According to HSE06, a neutral vacancy on the H sublattice in CsAsH (C2/m) (54-atom host supercell) has a total spin moment m_s of the cell of 1 Bohr magnetons and a maximum local spin moment of 0.238 Bohr magnetons.
At the M08-SO level, Rb replacing K in KNaPH (P3m1) (site fraction 1/18) shows a theoretical largest energy gap near the Fermi level of 2.976 eV and a theoretical highest occupied to lowest unoccupied eigenvalue gap of 2.976 eV.
At the r²SCAN+rVV10 level, a neutral Mn interstitial in Ti2MnTe6 (P-3m1) (36-atom host supercell) shows an electronic density of states near the Fermi level (within about 0.4 eV) of 0.527 states/eV per atom, a degree of spin polarisation around E_F of 20.57 %, a total spin moment m_s of the cell of 16.54 Bohr magnetons and a maximum local spin moment of 4.041 Bohr magnetons.
At the PET-OMat-S (machine-learned potential) level, a neutral Al interstitial in CsAlC2O6 (R-3) (40-atom simulation cell, with respect to the elemental phases) shows a defect formation enthalpy ΔH_f of 2.18 eV.
At the PBEsol level, Al replacing Si in hexagonal Ti5Si3 (site fraction 1/18) shows a substitution energy E_sub of 1.57 eV.
At the r2SCAN level, a neutral Ag vacancy (site 2 of 5) in PtAg15 (P-6m2) (32-atom cell) shows an electronic density of states near the Fermi level (within about 0.4 eV) of 0.287 states/eV per atom.
At the r2SCAN level, Cl substituting for Sn in antiperovskite Ca3SnO (Pm-3m) (1 in 7) shows a substitution energy E_sub of 1.81 eV.
At the r2SCAN level, a (100)-oriented film of PdAuAg (thickness: approx. 9 Å, indexing: ordered cell, substitution: Cd for outermost Ag) shows an electron work function of 4.65 eV.
According to r2SCAN, a neutral vacancy on the Zr sublattice (14-fold site) in Zr6PdBi2 (P31m) (27-atom simulation cell, with respect to the elemental phases) has a defect formation enthalpy ΔH_f of 2.48 eV.
According to rMS-RPBEl, BaYAgTe3 (Cmcm) has a formation energy per atom of -1.34 eV per atom.
At the AM05 level, a PtNiCu3(110) slab (Imm2) (8.4 Å thick layer) shows a theoretical E_gap of 0.00 eV.
According to r²SCAN+D3(BJ), TaMo2SeS5 (Cm) has a mean bond length at the Se site for 3-fold coordination of 2.519 angstrom and a mean bond length at the S site for 3-fold coordination of 2.425 angstrom.
At the LDA level, H replacing O in TiO2-II (Pbcn) (site fraction 1/32) (remark: doubtful: the moment doesn't fit the electron count, so bands are partly filled on this k-mesh) shows a total spin moment m_s of the cell of 0.794 Bohr magnetons and a maximum local spin moment of 0.132 Bohr magnetons.
According to optB88-vdW, a sheet of WMo4S5Se5 (Cm) (2 layers) (remark: doubtful) has an ionization energy of 5.49 eV.
At the mBJ level, SbAs3N4O4 (P1) shows an average electron effective mass of 0.80 m_e.
According to r²SCAN+rVV10, an Ir5Al6(001) slab (Immm) (12.7 Å thick layer) has an electronic density of states near the Fermi level (within about 0.2 eV) of 0.278 states/eV per atom.